Calculated properties

Formula; Space group; System; Theory; Remark; Result
La3FeO6; Cmc21; N substituting for O (site 3 of 4), 8.33% N; PBEsol; -; "lattice parameter a 9.356 Å; length of lattice vector b 11.70 Å; cell parameter along the c axis 5.650 Å; average distance from the dopant site to its nearest neighbor 1.735 Å; per-atom volume change ΔV/V_0 0.285 %"
Zr2PtNi3Si4; P-4m2; -; r²SCAN; -; "lattice parameter a 3.888 Å; cell parameter along the c axis 9.336 Å"
GaSe (gallium monoselenide); -; two-dimensional (2D) nanosheet; r²SCAN; -; "lattice parameter a 3.767 Å; thickness d from the bottommost to the topmost atom 4.754 Å"
MnFe6Ni7; P4/mmm; -; PBEsol; -; "lattice parameter a 2.455 Å; cell parameter along the c axis 24.83 Å"
double perovskite strontium aluminum niobate; -; Nb-site Cu (Cu_{Nb}), sublattice concentration 1/4; r²SCAN; -; "lattice parameter a 7.746 Å; average nearest-neighbor distance at the 6-coordinate dopant site 1.907 Å; per-atom volume change ΔV/V_0 -1.669 %"
In5AlPSb5; P1; -; r²SCAN; -; "lattice parameter a 4.510 Å; length of lattice vector b 9.018 Å; cell parameter along the c axis 10.09 Å"
cooperite (platinous sulfide); -; Pt-site Be (Be_{Pt}), sublattice concentration 1/16; r²SCAN; -; "lattice parameter a 3.482 Å; cell parameter along the c axis 6.106 Å; average nearest-neighbor distance at the 4-coordinate dopant site 2.233 Å; per-atom volume change ΔV/V_0 -0.875 %"
TiTaCr4; F-43m; Ti-site Zr (Zr_{Ti}), sublattice concentration 1/4; r²SCAN; -; "lattice parameter a 6.893 Å; average nearest-neighbor distance at the 16-coordinate dopant site 2.915 Å; per-atom volume change ΔV/V_0 1.597 %"
Ba2LaTaO6; R-3; La-site K (K_{La}), sublattice concentration 1/4; r²SCAN; -; "lattice parameter a 6.187 Å; cell parameter along the c axis 14.80 Å; average nearest-neighbor distance at the 6-coordinate dopant site 2.511 Å; per-atom volume change ΔV/V_0 0.990 %"
PdAu3Cu2Sn8; Pm; -; r²SCAN; doubtful: the k-mesh, or the interpolation on it, may be too coarse; "lattice parameter a 7.658 Å; length of lattice vector b 4.430 Å"
Pt2Cu3Zn3; Pmmm; -; r²SCAN; -; "lattice parameter a 3.761 Å; length of lattice vector b 3.796 Å; cell parameter along the c axis 7.358 Å"
monoclinic Ba2BiTaO6; -; Bi-site Ga (Ga_{Bi}), sublattice concentration 1/4; HSE06; -; "lattice parameter a 10.45 Å; length of lattice vector b 6.052 Å; cell parameter along the c axis 6.129 Å"